First-principles data

Task: estimate the r²SCAN result for CoIn2Li (Fm-3m, #225).
Answer: density 7.57 g/cm³, energy above competing phases 135 meV/atom, cohesive energy 2.84 eV/atom and states at Fermi level 0.51 per eV per atom

Task: estimate the r²SCAN result for H4LiNi3 (Pm-3m, #221).
Answer: density 6.29 g/cm³, energy above competing phases 44 meV/atom, cohesive energy 3.25 eV/atom and states at Fermi level 0.37 per eV per atom

Q: What does GGA-PBE give for SrAu3 (P63/mmc)?
A: The density is 11.88 g/cm³, the energy above competing phases is 99 meV/atom, the cohesive energy is 3.19 eV/atom and the states at Fermi level is 0.34 per eV per atom.

Task: estimate the r²SCAN result for BIrRh (Pnma, #62).
Answer: density 14.60 g/cm³, energy above competing phases 113 meV/atom, cohesive energy 6.43 eV/atom and states at Fermi level 0.86 per eV per atom

Task: estimate the r2SCAN+U result for Fe2LiO3 (C2/m, #12).
Answer: density 4.99 g/cm³

Q: What does r²SCAN give for CsCrWN4 (R-3m)?
A: The density is 4.87 g/cm³, the energy above competing phases is 152 meV/atom, the cohesive energy is 4.95 eV/atom and the states at Fermi level is 0.20 per eV per atom.

Task: estimate the r2SCAN+U result for Ba3Mn2O5 (C2/m, #12).
Answer: density 5.79 g/cm³

Task: estimate the r²SCAN result for FeNiO6Ra2 (R-3m, #166).
Answer: density 8.25 g/cm³, energy above competing phases 23 meV/atom and cohesive energy 4.94 eV/atom

When LiFeO2 (cubic, Fm-3m) is measured, the density is 4.368 g/cm³ (single crystal).
Task: estimate the r2SCAN+U result for lithium iron(III) oxide (LiFeO2) (Immm, #71).
Answer: density 2.93 g/cm³

Task: estimate the r2SCAN+U result for chromium(II,III) fluoride (Cr2F5) (P-1, #2).
Answer: density 3.34 g/cm³ and energy above competing phases 27 meV/atom

Task: estimate the r2SCAN+rVV10 result for Al3ClO4 (R-3, #148).
Answer: density 2.20 g/cm³, energy above competing phases 162 meV/atom and cohesive energy 5.95 eV/atom

Task: estimate the r2SCAN+rVV10 result for Li2PtGa (F-43m).
Answer: density 8.61 g/cm³, energy above competing phases -47 meV/atom, cohesive energy 3.76 eV/atom and states at Fermi level 0.32 per eV per atom

Q: What does r2SCAN+rVV10 give for LaAg2BiTe4 (P2/m)?
A: The density is 7.40 g/cm³, the energy above competing phases is 85 meV/atom and the cohesive energy is 3.52 eV/atom.

Task: estimate the r2SCAN+U result for CoU2O6 (P321).
Answer: density 8.67 g/cm³ and energy above competing phases -28 meV/atom

Q: What does r2SCAN+rVV10 give for PrMg5Sb4 (P-3m1)?
A: The density is 4.59 g/cm³, the energy above competing phases is 9 meV/atom and the states at Fermi level is 0.22 per eV per atom.

Task: estimate the GGA-PBE result for Mn4NiPt3 (P4/mmm, #123).
Answer: density 12.86 g/cm³, energy above competing phases 6 meV/atom, cohesive energy 5.01 eV/atom and states at Fermi level 0.13 per eV per atom